Computed values

| Compound | Case | Method | Remark | ΔZPE of reaction, from isolated reactants to product [eV] |
|---|---|---|---|---|
| β-Si3N4(0001) (NH2: 6.0 nm⁻², NH: 6.0 nm⁻²) | etch step (*N)2(*NH)Si(SH) + HF(g) → (*N)2SiF(SH) + *NH2 (HF breaking the Si-N back bond (to *NH)), 1.50 nm² cell | r²SCAN+rVV10 | the path runs on past a lower adduct | 0.12 |